Computed values

ωB97M-V//ωB97X-D3(BJ) predicts that the gas-phase ion-pair formation e⁻ + BH2 → BH⁺ + H⁻ + e⁻ (remark: not checked against measurements) has a thermochemical onset at 0 K of 12.44 eV.
B2GP-PLYP-D3(BJ)//ωB97X-D3(BJ) predicts that the gas-phase dissociative ionization e⁻ + Zr(iPr)(OMe)3 → Zr(OMe)3 + iPr⁺ + 2 e⁻ (remark: not checked against measurements) has a thermochemical onset at 0 K of 10.02 eV.
PBE0-D3(BJ)//ωB97X-D3(BJ) predicts that the gas-phase dissociative ionization e⁻ + ZrCl3(Me-amd) → ZrCl2(Me-amd)⁺ + Cl + 2 e⁻ (Me-amd: N,N'-dimethylacetamidinato) (remark: not checked against measurements) has a thermochemical onset at 0 K of 10.52 eV.
PBE0-D3(BJ)//ωB97X-D3(BJ) gives the gas-phase dissociative ionization e⁻ + BCl(OtBu) → B(OtBu) + Cl⁺ + 2 e⁻ (remark: not checked against measurements) a thermochemical onset at 0 K of 16.36 eV.
CCSD(T)//ωB97X-D3(BJ) gives H-atom loss on electron ionization of gaseous SiHBr<sub>2</sub>I (products: SiBr<sub>2</sub>I⁺ + H + 2 e⁻) (remark: not checked against measurements) a thermochemical onset at 0 K of 11.12 eV.
r²SCAN-D4//ωB97X-D3(BJ) gives the gas-phase dissociative ionization e⁻ + TiCl3(OtBu) → TiCl3⁺ + OtBu + 2 e⁻ (remark: not checked against measurements) a thermochemical onset at 0 K of 13.03 eV.
r²SCAN-D4//ωB97X-D3(BJ) gives the gas-phase dissociative ionization e⁻ + MoH(CO)2 → Mo(CO)2⁺ + H + 2 e⁻ (remark: not checked against measurements) a thermochemical onset at 0 K of 10.11 eV.
r²SCAN-D4//ωB97X-D3(BJ) predicts that the gas-phase dissociative electron attachment e⁻ + Mo(C4H6)(CO)3 → Mo(CO)3⁻ + 1,3-C4H6 (ligand: butadiene) (remark: not checked against measurements) has a thermochemical onset at 0 K of 0.98 eV.
B2GP-PLYP-D3(BJ)//ωB97X-D3(BJ) predicts that the gas-phase dissociative electron attachment e⁻ + SiH3OO → O2⁻ + SiH3 (parent molecule: silylperoxyl radical) (remark: not checked against measurements) has a thermochemical onset at 0 K of 1.64 eV.
CCSD(T)//ωB97X-D3(BJ) predicts that the gas-phase dissociative electron attachment e⁻ + GeH3Me → GeH2Me + H⁻ (remark: not checked against measurements) has a thermochemical onset at 0 K of 2.91 eV.
PBE0-D3(BJ)//ωB97X-D3(BJ) gives the gas-phase dissociative electron attachment e⁻ + MoF3Cl2 → MoF3Cl⁻ + Cl (remark: not checked against measurements) a thermochemical onset at 0 K of 0.08 eV.
ωB97M-V//ωB97X-D3(BJ) gives the gas-phase dissociative ionization e⁻ + In(O)Me → InO⁺ (as loosely held pieces) + CH3 + 2 e⁻ (remark: not checked against measurements) a thermochemical onset at 0 K of 11.06 eV.
ωB97M-V//ωB97X-D3(BJ) predicts that the gas-phase dissociative ionization e⁻ + WF2(OH) → WF(OH)⁺ + F + 2 e⁻ (remark: not checked against measurements; a ground state's spin is unsure) has a thermochemical onset at 0 K of 13.04 eV.
PBE0-D3(BJ)//ωB97X-D3(BJ) gives the gas-phase dissociative ionization e⁻ + nacnac → CH3NC(CH3)CHC(CH3)NCH2 + H⁺ + 2 e⁻ (parent molecule: the neutral radical of the N,N'-dimethyl-2,4-pentanediiminato ligand) (remark: not checked against measurements) a thermochemical onset at 0 K of 15.84 eV.
ωB97M-V//ωB97X-D3(BJ) gives the gas-phase dissociative ionization e⁻ + SiCl4(PMe3) → SiCl3(PMe3) + Cl⁺ + 2 e⁻ (remark: not checked against measurements) a thermochemical onset at 0 K of 17.22 eV.
r²SCAN-D4//ωB97X-D3(BJ) predicts that dissociative electron capture by gaseous Rh(CO)<sub>3</sub> to form the Rh(CO)<sub>2</sub>⁻ anion and neutral CO (remark: not checked against measurements) has a thermochemical onset at 0 K of -0.63 eV.
CCSD(T)//ωB97X-D3(BJ) predicts that the polar dissociation of an isolated OsO<sub>2</sub> molecule to OsO⁺ and O⁻ by electron impact (remark: not checked against measurements; some of this molecule's thresholds have a large triples correction; a ground state's spin is unsure) has a thermochemical onset at 0 K of 13.95 eV.
B2GP-PLYP-D3(BJ)//ωB97X-D3(BJ) predicts that the gas-phase dissociative electron attachment e⁻ + AsH(NMe2) → AsH⁻ + NMe2 (remark: not checked against measurements) has a thermochemical onset at 0 K of 1.41 eV.
PBE0-D3(BJ)//ωB97X-D3(BJ) gives Cl⁻ production by DEA to gas-phase SnCl<sub>3</sub>(NH<sub>2</sub>) with SnCl<sub>2</sub>(NH<sub>2</sub>) as the neutral fragment (remark: not checked against measurements) a thermochemical onset at 0 K of -0.01 eV.
PBE0-D3(BJ)//ωB97X-D3(BJ) gives F-atom loss on electron ionization of gaseous CH<sub>2</sub>F (products: CH<sub>2</sub>⁺ + F + 2 e⁻) (remark: not checked against measurements) a thermochemical onset at 0 K of 15.60 eV.
ωB97M-V//ωB97X-D3(BJ) predicts that the gas-phase dissociative ionization e⁻ + AlMe2(nBu) → AlMe2 + nBu⁺ (rearranged) + 2 e⁻ (remark: not checked against measurements) has a thermochemical onset at 0 K of 10.41 eV.
CCSD(T)//ωB97X-D3(BJ) predicts that the gas-phase dissociative electron attachment e⁻ + CF2ClI → CF2Cl + I⁻ (remark: not checked against measurements) has a thermochemical onset at 0 K of -0.89 eV.
ωB97M-V//ωB97X-D3(BJ) predicts that the gas-phase dissociative ionization e⁻ + AlMe2(iPr) → AlMe(iPr) + CH3⁺ + 2 e⁻ (remark: not checked against measurements) has a thermochemical onset at 0 K of 13.36 eV.
ωB97M-V//ωB97X-D3(BJ) gives the gas-phase dissociative electron attachment e⁻ + HfCl(NH2)2 → HfCl(NH2) + NH2⁻ (remark: not checked against measurements; the spin-orbit correction may lower a closed shell slightly too much) a thermochemical onset at 0 K of 3.69 eV.
CCSD(T)//ωB97X-D3(BJ) gives the gas-phase ion-pair formation e⁻ + IrOF3 → IrF3⁺ + O⁻ + e⁻ (remark: not checked against measurements; some of this molecule's thresholds have a large triples correction; includes a large, rough spin-orbit shift; a ground state's spin is unsure) a thermochemical onset at 0 K of 13.56 eV.
B2GP-PLYP-D3(BJ)//ωB97X-D3(BJ) gives dissociative electron attachment to gas-phase MoO<sub>2</sub>ClI yielding MoOClI⁻ + O (remark: not checked against measurements) a thermochemical onset at 0 K of 4.25 eV.
B2GP-PLYP-D3(BJ)//ωB97X-D3(BJ) predicts that the gas-phase DEA reaction e⁻ + SI → S + I⁻ (remark: not checked against measurements) has a thermochemical onset at 0 K of -0.81 eV.
r²SCAN-D4//ωB97X-D3(BJ) gives the gas-phase dissociative electron attachment e⁻ + Ir(acac) → Ir⁻ + acac (acac: acetylacetonato) (remark: not checked against measurements) a thermochemical onset at 0 K of 1.84 eV.
CCSD(T)//ωB97X-D3(BJ) gives the gas-phase dissociative ionization e⁻ + SiH2ClBr → SiHClBr⁺ + H + 2 e⁻ (remark: not checked against measurements) a thermochemical onset at 0 K of 11.56 eV.
ωB97M-V//ωB97X-D3(BJ) gives the gas-phase dissociative ionization e⁻ + RuEt(CO)2 → RuEt(CO)⁺ (rearranged) + CO + 2 e⁻ (remark: not checked against measurements; a ground state's spin is unsure) a thermochemical onset at 0 K of 8.67 eV.
CCSD(T)//ωB97X-D3(BJ) predicts that the gas-phase electron-impact dissociative ionization Zn(OAc) + e⁻ → Zn⁺ + OAc + 2e⁻ (remark: not checked against measurements) has a thermochemical onset at 0 K of 11.62 eV.
r²SCAN-D4//ωB97X-D3(BJ) gives the gas-phase dissociative ionization e⁻ + TiCpH → TiCp⁺ + H + 2 e⁻ (remark: not checked against measurements) a thermochemical onset at 0 K of 8.61 eV.